Simulation summary

Calculations on an O atom (neighbours Ga at 1.85 Å (which has 4 O), Ga at 1.87 Å (4 O), In at 2.13 Å (5 O)) in amorphous mixed oxide of indium, gallium and zinc in the atomic proportions 1:3:2 (defect-free, quenched sample 7) with HSE06 ΔSCF on r²SCAN geometries (remark: not checked against measurements; a learned potential made the glass) yield a XPS chemical shift ΔE_b of the O 1s level relative to its mean in the defect-free film of 0.38 eV.
With HSE06 on r²SCAN geometries, we obtain for an In atom (bonded to 5 O; to 6 O without the defect; 2.42 Å from the defect) at an O vacancy holding one H (charge +1; as H on metal; the missing O was bonded to 2 In and 1 Ga; nearest metals Ga at 1.8 Å, In at 2.0 Å, In at 2.4 Å, Zn at 3.2 Å and Zn at 3.3 Å) in amorphous InGaZnO4 cooled from the melt at 3 K/ps (remark: such values missed their lab check, which had only other elements; a learned potential made the glass) a C_Q (e²qQ/h) of ¹¹⁵In of 376 MHz.
Calculations on interstitial C at the coincidence interface of Si-terminated NiSi2(111) with Ti-terminated TiN(111) (one solute atom per 0.88 nm², matched at 7:12 surface cells, rotated by 10.9°, TiN strained by -2.8% and -2.8%) with DFT (r2SCAN) (remark: not checked against measurements; an idealized interface, with no sites tried inside the TiN) yield a most negative segregation energy from an interstitial site in bulk NiSi2 (negative if segregation is favoured) of -2.39 eV.
Calculations on gaseous InC4H12NO in the saturated vapor over solid In2(C2H6NO)2(Me)4 (C2H6NO has SMILES CN(C)[O-]) (molecular crystal, space group P21/c, 2 formula units per primitive cell, hypothetical packing copied from the Ga analogue) with r²SCAN+rVV10//rev-vdW-DF2 (remark: the same calculation in rev-vdW-DF2 missed its lab check on differences between like compounds; melting and decomposition are ignored; the real compound may be bridged, and far less volatile) yield a mole fraction x at the 1 Torr vapor-pressure temperature of 8.9e-05.
With RPBE//rev-vdW-DF2, we obtain for PH2* → PH* + H* on Mo(110) an activation energy (E_a) relative to the adsorbed reactant state of 0.01 eV.
Calculations on N_{i} diffusion in cubic cobalt metal (Co) (space group #225) (ferromagnetic, under 1 bar of N2, as if the solution stayed dilute and no compound formed) with r²SCAN + harmonic transition-state theory on rescaled RPBE geometries and vibrations (remark: the same calculation in RPBE missed its lab check on diffusivities; this functional tends to overestimate metals' moments) yield a base-10 logarithm of the permeability in atoms per meter per second at 100 °C of -18.1, a base-10 logarithm of the permeability in atoms per meter per second at 400 °C of -1.9 and a base-10 logarithm of the permeability in atoms per meter per second at 800 °C of 5.7.
Calculations on copper impurity at the Σ5 (210)[001] symmetric tilt boundary in fcc aluminum (1.12 solute atoms per nm²) with DFT (PBEsol) (remark: the same calculation in r2SCAN missed its lab check) yield a strongest-binding-site segregation energy, relative to the most stable site in bulk Al (negative if bound) of -0.61 eV.
Calculations on an ordered monolayer of the thiol C8H18S (R-SH → RS* + H*, R = octyl, H* on a surface anion) on bare α-Al2O3(0001) (3.41 molecules per nm², 2 per cell) with rev-vdW-DF2 (remark: not checked against measurements) yield an energy of reaction per attached molecule starting from the unfunctionalised substrate and the gas (negative if downhill) of -2.00 eV and an area-normalized reaction energy with respect to the uncoated substrate and the vapor (negative values favorable) of -6.8 eV/nm².
With RPBE, we obtain for chlorine substituted for aluminum at the coincidence-site-lattice (CSL) interface of Al3Sc(111) and Ru(0001) (one solute atom per 0.87 nm², matched at 3:13 surface cells, rotated by 16.1°, Ru strained by 2.7% and 2.7%) (remark: not checked against measurements; an idealized interface, with no sites tried inside the Ru; the two sides sheared, so it depends on the coverage) a min E_seg vs. substitutional solute in bulk Al3Sc (E_seg < 0: segregation favored) of -0.79 eV.
Calculations on an interface-adjacent O vacancy for o-Hf0.5Zr0.5O2(100) on a-SiO2 (1.8 Å into the amorphous SiO2 from interface 1, total charge 0, reaction: Si-Si + H2 → Si-H + H-Si) with r²SCAN + transition-state theory with a kT/h prefactor (remark: one path at one site in one model; the products have a lower arrangement; not checked against measurements) yield a log10 k_r (s⁻¹, ZPE-corrected, T = 125 °C) of -11.1 and a log10 k_r (s⁻¹, ZPE-corrected, T = 400 °C) of -1.0.
With r²SCAN+rVV10, we obtain for Mg and Ti co-doped wurtzite AlN (16.7% and 16.7% of cation sites, respectively) ((0001) film at 0% biaxial strain, one quasi-random Al32Mg8Ti8N48 cell) a unit-cell volume per cation site of 21.99 Å3, a lattice parameter ratio c/a of 1.571, an internal parameter u averaged over the cell of 0.3866 and an average in-plane normal stress, (σ_1 + σ_2)/2, tension positive of 0.0 GPa.
Calculations on RuO4 adsorbed on a full inhibitor layer of butylamine (bound by BuNH2 → C4H10N* + ½ H2; 5.6 per nm²) on bare TiN(100) (1.78 nm² cell, gas at 10 Pa) with transition-state theory on rev-vdW-DF2//r²SCAN+rVV10 (remark: not checked against measurements; its electronic state is in doubt; with estimated vibrations) yield a log10 θ_eq of the intact molecule at 250 °C, neglecting reactions of 0.0.
Calculations on gaseous La(iBu)Cl2 with PBE0-D3(BJ) yield a coordination bond length La-C, central atom to ligand of 2.412 angstrom, a coordination bond length La-Cl, central atom to ligand of 2.606 angstrom, an intrinsic atomic orbital (IAO) charge of the central La atom of 1.13 e and a Q_Bader of the central La of 1.99 e.
Calculations on the etch step *TiCl2 + *Cl → TiCl3(g) (the Ti is an adatom, and takes Cl from the terrace) on Cl-covered Ti(0001) (5.1 Cl atoms per nm² on the terrace) (1.19 nm² cell) with RPBE//r²SCAN+rVV10 (remark: not checked against measurements; its electronic state is in doubt; r2SCAN+rVV10's magnetism here may be an artefact; the open-shell product is less sure) yield a reaction energy including product desorption of 3.13 eV.
With r²SCAN+rVV10, we obtain for the reaction MoCl5 → MoCl4* + Cl* (dissociative adsorption) on bare Ru(0001) (1.01 nm² cell) (remark: not checked against measurements; other bonds change too) an energy of the product relative to the separated reactants of -6.46 eV.
Calculations on Al on W's site in a stack of monoclinic HfO2(010) between W(110) electrodes with 5.6 more O per nm² (in the electrode's outer plane at interface 1, at a site bonded to 1 O + 10 W, 9.4×10¹³ per cm²) with DFT (PBEsol) (remark: one site in one model; not checked against measurements) yield a formation energy at the electrode's Fermi level (against fcc Al and bcc W) of -0.67 eV.
Calculations on orthorhombic palladium monogermanide (r2SCAN structure, axes b < a < c) with hybrid DFT (HSE06) yield a ballistic-limit conductance per cross-sectional area, current crossing the (001) plane of 0.402 ×10¹⁵ S/m², a ballistic-limit conductance per cross-sectional area, current crossing the (100) plane of 0.532 ×10¹⁵ S/m², a ballistic-limit conductance per cross-sectional area, current crossing the (010) plane of 0.499 ×10¹⁵ S/m², a ballistic-limit conductance per cross-sectional area, current crossing the (110) plane of 0.533 ×10¹⁵ S/m², a ballistic-limit conductance per cross-sectional area, current crossing the (101) plane of 0.513 ×10¹⁵ S/m² and a ballistic-limit conductance per cross-sectional area, current crossing the (011) plane of 0.490 ×10¹⁵ S/m².
With DFT (r2SCAN), we obtain for an O atom (neighbours Ga at 1.90 Å (which has 4 O), In at 2.09 Å (5 O), In at 2.29 Å (6 O), In at 2.29 Å (4 O); 2.69 Å from the defect) at an O vacancy (charge 0; the missing O was bonded to 3 In; nearest metals In at 2.0 Å, In at 2.1 Å, In at 2.3 Å, In at 2.9 Å and Zn at 3.2 Å) in amorphous mixed oxide of indium, gallium and zinc in the atomic proportions 10:1:1 (remark: not checked against measurements; a learned potential made the glass; it may ionize in a larger cell; with the core hole its sign may differ) an initial-state O 1s core-level binding energy shift relative to the O average in the defect-free film of 0.76 eV and an initial-state O 1s core-level binding energy shift relative to the same atom in the defect-free structure of 0.29 eV.
With RPBE, we obtain for a Si dangling bond (backed by three N) near the interface of Si3N4 on the polar faces of Al0.25Ga0.75N (1.0 Å into the amorphous Si3N4 from interface 2, the N face, (000-1), of Al0.25Ga0.75N against Si3N4, total charge 0, reaction: Si-H → bare Si + H on a nearby anion) (remark: one path at one site in one model; a route with other bond changes is lower; not checked against measurements) a ΔE‡ (forward) of 2.68 eV and an activation energy for the reverse reaction, E_a,r of 1.35 eV.
With PBEsol on rescaled r²SCAN geometries, we obtain for the H_{i} defect in cubic hafnium(IV) carbide (HfC) (space group #225) (most stable site, H next to 1 C, H taken from H2 gas) (remark: not checked against measurements) a heat of solution without zero-point correction of 0.72 eV and an E_sol incl. r2SCAN ZPE of 0.89 eV.
Calculations on the reaction SiH3CH3(g) → SiH2CH3* + H* (dissociative adsorption) at two neighbouring rebonded atoms at a step's foot (bare Ge and bare Ge) on otherwise H-covered Si(001)-2×1 with rebonded SB steps (4.73 nm² cell) with rev-vdW-DF2//r²SCAN+rVV10 (remark: r2SCAN+rVV10 missed its lab check on barriers) yield a forward reaction barrier from the adsorbed state of 0.25 eV, a transition state energy with respect to the isolated reactants of -0.36 eV and a backward reaction barrier of 1.53 eV.
With PBEsol + Landauer transport, we obtain for the Σ61 (650)[001] symmetric tilt grain boundary in fcc Cu (remark: the same calculation in r2SCAN missed its lab check; a lower structure may exist; may depend on the cell's size) a Sharvin-corrected specific resistance of 0.0508 fΩ m², a mean electron reflectivity of 5.62 % and a Landauer conductance per unit area of 1.106 ×10¹⁵ S/m².
With r²SCAN+rVV10, we obtain for tetragonal (P42/nmc) HfO2 with Ca on 6.25% of the cation sites and compensating vacancies on 3.12% of the O sites (clamped to the polar phase's (111) plane at -2% biaxial strain, in its own lowest orientation, one quasi-random Hf30Ca2O62 cell) (remark: the tetragonal cell is distorted, and is tetragonal only on average) a mean Ca charge state from Bader partitioning, positive for electron loss of 1.60 e, a mean Hf charge state from Bader partitioning, positive for electron loss of 2.72 e and a mean O charge state from Bader partitioning, positive for electron loss of -1.37 e.
Calculations on the reaction Hf* + Hacnac(g) → Hf(acnac)* + H* (on O) (acnac = 4-iminopent-2-en-2-olate) at a top Hf atom (originally bonded to 5 O) on clean a-HfO2 (1.19 nm² cell) with HSE06-D3(BJ)//r²SCAN+rVV10 (remark: not checked against measurements; one patch of a glass that a learned potential made) yield a reaction energy ΔE for taking up the ligand of -3.12 eV.
With DFT (PBEsol), we obtain for cadmium-doped HfO2 in the polar Pca2_1 phase, Cd on 3.12% of cation sites with compensating V_O on 1.56% of O sites (stress-free, one quasi-random Hf31CdO63 cell, uniform polarization reversal with the polar and spacer layers swapping roles) (remark: not checked against measurements) an energy difference between the reversed and initial states at fixed dopant positions of 15.7 meV per formula unit and a c-axis spontaneous polarization, half the polarization change on switching of 51.5 μC/cm².
With PBEsol (partly with r²SCAN force constants) + T-matrix and Boltzmann transport, we obtain for the Ga_{Be} defect in wurtzite beryllium monoxide (space group #186) (charge +1, no free-carrier scattering, 1e20 defects/cm³, averaged over directions) (remark: the same calculation in r2SCAN missed its lab check on dopants that give free carriers) a LTC at 300 K with the defect modelled solely by its mass difference ΔM of 192 W/(m K).
With a mean-field microkinetic model on r²SCAN+rVV10//rev-vdW-DF2 (worse than guessing on published processes), we obtain for thermal ALD of RhSi on Si-terminated MnP-type RhSi(011) (axes b < a < c) from RhCl3, then SiH4, then H2 (doses: 10 Pa for 2 s then 100 Pa for 10 s then 100 Pa for 10 s, with 5 s purges) (remark: this model missed its lab check; growth from the precursor alone may be false; some by-products' volatility is assumed; saturation is unsure, as dense layers rebuild the surface; unlimited, CVD-like growth from an endless supply of gas; the amount may depend on the film's assumed reach) a net areal density of Rh atoms added per cycle at 300 °C of 39 atoms/nm² and a net areal density of Si atoms added per cycle at 300 °C of 52 atoms/nm².
With hybrid DFT (HSE06), we obtain for interstitial H near the Si3N4/Si(001) interface (1.5 Å into the amorphous Si3N4 from interface 1, bonded to 1 N at charge +1, bonded to 1 Si at charge -1) (remark: one site in one model) a total spin moment in charge state +1 of 0.00 μ_B, a shortest bond length of the H atom, to N, charge state +1 of 1.021 angstrom and an intrinsic atomic orbital charge, H atom, q = +1 of 0.33 e.
With RPBE ΔSCF on r²SCAN+rVV10 geometries, we obtain for a surface Al atom (bonded to 6 Ni and 4 Al, and to Cl of the adsorbate; 0.1 Å above the adsorbate-free surface's top heavy atom; one of 3 alike) beside reacted GeCl4 (split into Cl3Ge (on Al and Ni) and Cl (on Al and Ni)) on pristine NiAl (110) facet (coverage 1.08 per nm²) (remark: its lab check passed, but had no case like this; its calibration, in a metal, may not carry over; other products may be lower) an Al 2p3/2 binding energy (referenced to the Fermi level, calibrated to one measured line) of 72.86 eV.
With harmonic transition-state theory on RPBE//rev-vdW-DF2, we obtain for SiF2N(CH3)2* → SiFN(CH3)2* + F* on the Si-terminated NbSi2(10-12) surface a log10 of the forward rate constant in s⁻¹ at 200 °C of 0.6, a log10 of the forward rate constant in s⁻¹ at 300 °C of 2.7, a log10 of the forward rate constant in s⁻¹ at 400 °C of 4.2 and a log10(k_rev/s⁻¹) at 300 °C, per site at unit coverages of 7.9.
With r²SCAN+rVV10, we obtain for a rearranged form of hydroxylated hexagonal La2O3(0001), with OH, after adsorbing 3.3 HF per nm² (1.20 nm² cell) (remark: a rebuilt layer, which a real surface needn't reach; from a provisional projection) a mean ICOHP of the intact La–O back bonds before modification, for surface La bonded to 1 F of the added atoms of -3.58 eV and a back-bond strength as mean ICOHP after modification, intact La–O bonds of surface La bonded to 1 added F of -3.43 eV.
With DFT (r2SCAN), we obtain for scandium-doped Hf0.5Zr0.5O2 in the polar Pca2_1 phase, Sc on 6.25% of cation sites with compensating V_O on 1.56% of O sites (clamped to the polar phase's (001) plane at +3% biaxial strain, in its own lowest orientation, one quasi-random Hf15Zr15Sc2O63 cell) (remark: not checked against measurements) a min(a_pc, b_pc, c_pc) of 4.969 angstrom, a median of the three pseudocubic lattice parameters of 5.202 angstrom and a long-axis lattice parameter of the pseudocubic cell of 5.415 angstrom.